Calculations on Mo on Zr's site in monoclinic ZrO2 in P21/c (charge 0, spin 1, about C1 symmetry, nucleus: Zr with 7 O at 2.05 to 2.28 Å, 3.43 Å from the atom with the most spin) with PBEsol on HSE06 geometries (remark: not checked against measurements) yield a quadrupolar coupling constant of ⁹¹Zr of -20.7 MHz.